formula & space group & system & method & result \\
\hline
Y(HSeO$_{3}$)(SeO$_{3}$)·2H$_{2}$O & P2$_{1}$2$_{1}$2$_{1}$, No. 19 & - & r2SCAN+rVV10 & b-axis electron effective mass 4.7 m0; electron m* (∥ a) 6.0 m0; electron effective mass m$_{e}$* along the c direction 6.8 m0 \\
Mg$_{2}$Ga$_{5}$Al$_{2}$ & P$\bar{1}$, No. 2 & - & DFT (r2SCAN) & unscreened plasma frequency 7.81 eV; Fermi velocity v$_{F}$ (rms) 11.6 ×10⁵ m/s; electrical resistivity times electron MFP 9.81 ×10⁻¹⁶ Ω m²; minimum plasma frequency 5.85 eV; maximum plasma frequency 8.91 eV; ρλ along the most favorable axis 7.63 ×10⁻¹⁶ Ω m² \\
La$_{3}$Cu$_{2}$In & P4/mmm, No. 123 & - & DFT (r2SCAN) & size of the In NMR quadrupolar coupling C$_{Q}$ 191 MHz; highest nuclear quadrupole resonance frequency of indium 31.9 MHz \\
MgRh$_{6}$Ir & Fm$\bar{3}$m, No. 225 & - & DFT (r2SCAN) & absorptive part of the interband relative permittivity at 0.5 eV 189; absorptive part of the interband relative permittivity at 0.75 eV 97; absorptive part of the interband relative permittivity at 1 eV 61; absorptive part of the interband relative permittivity at 1.25 eV 53; absorptive part of the interband relative permittivity at 1.5 eV 41; absorptive part of the interband relative permittivity at 2 eV 23 \\
Ti$_{3}$Ir$_{2}$Cu & Cmmm, No. 65 & 193Ir Mössbauer parameters & DFT (r2SCAN) & Ir Mössbauer shift δ (w.r.t. Ir metal) 1.66 mm/s \\
C$_{12}$H$_{14}$CuN$_{4}$O$_{5}$ & C2, No. 5 & - & r2SCAN+rVV10 & bulk modulus 30 GPa \\
Cu$_{2}$FeO$_{4}$ & I4$_{1}$/amd, No. 141 & - & r2SCAN+U & theoretical bandgap energy 0.00 eV \\
CuInS2 & Pna21 & - & DFT (r2SCAN) & size of the In NMR quadrupolar coupling C$_{Q}$ 13.3 MHz; highest nuclear quadrupole resonance frequency of indium 2.14 MHz \\
Co$_{5}$Ga$_{3}$Sn$_{2}$ & Cmcm, No. 63 & - & DFT (r2SCAN) & 5s-projected electron count per Sn site in the occupied bands 1.4; normalized first moment of the occupied Sn 5s projected density of states about E$_{F}$ -8.14 eV; 5p-projected electron count per Sn site in the occupied bands 2.8; normalized first moment of the occupied Sn 5p projected density of states about E$_{F}$ -3.97 eV \\
Zr$_{2}$PdGa$_{3}$ & P6$_{3}$/mmc, No. 194 & - & DFT (r2SCAN) & Zr 4d projected DOS at the Fermi level (states/eV per Zr atom) 0.80; Pd 4d projected DOS at the Fermi level (states/eV per Pd atom) 0.27; Ga 4s projected DOS at the Fermi level (states/eV per Ga atom) 0.023; Ga 4p projected DOS at the Fermi level (states/eV per Ga atom) 0.15 \\
NbVO$_{4}$ & C2/m, No. 12 & - & r2SCAN+U & rate of change of the band gap with pressure -15.1 meV/GPa; theoretical band-gap deformation potential dE_g/d ln V 2.68 eV; theoretical derivative of the smallest direct gap with respect to ln V 2.89 eV; volume dependence of the magnetic moment, ∂ln m/∂ln V 0.18; bulk modulus 177 GPa \\
La$_{4}$AgCu$_{6}$S$_{10}$ & P$\bar{1}$, No. 2 & - & DFT (r2SCAN) & modulus of elasticity in shear 29.1 GPa; elastic modulus (E) 77.2 GPa; Poisson's ratio (μ) 0.33; mass per unit volume 5.50 g cm⁻³; bulk modulus 73.4 GPa; universal anisotropy factor A$_{U}$ 0.65 \\
Ta$_{2}$RuB$_{2}$ & P4/mbm, No. 127 & - & DFT (r2SCAN) & N(E$_{F}$) with SOC 0.34 per eV per atom; E$_{coh}$ (SOC) 7.43 eV atom⁻¹ \\
Ce$_{5}$C$_{2}$Cl$_{9}$ & P$\bar{1}$, No. 2 & - & hybrid DFT (HSE06) & theoretical smallest valence-to-conduction band separation at the same k-point 2.44 eV \\
NH$_{4}$Ho(SO$_{4}$)$_{2}$·H$_{2}$O & P2$_{1}$/c, No. 14 & - & DFT (r2SCAN) & electron effective mass m* 0.55 m0 \\
Sr2ScMoO6 & P-1 & - & r2SCAN+U & V/N 12.9 A^3/atom \\